Y₃Ir₄Ge₁₃ in #223
functional: r2SCAN
electrons per atom (filled shells, Y 4d): 2.1
band centre from the Fermi level (filled shells, Y 4d): -3.61 eV
electrons per atom (filled shells, Ir 5d): 8.0
band centre from the Fermi level (filled shells, Ir 5d): -3.75 eV
electrons per atom (filled shells, Ge 4s): 1.5
band centre from the Fermi level (filled shells, Ge 4s): -8.72 eV

LiPb₂BiTe₄ in #10
functional: r2SCAN+rVV10 shifted to the HSE06 gap
refractive index at 589 nm (at 52° from c): 4.58
refractive index at 589 nm (along b): 4.72
refractive index at 589 nm (at 33° from a): 3.86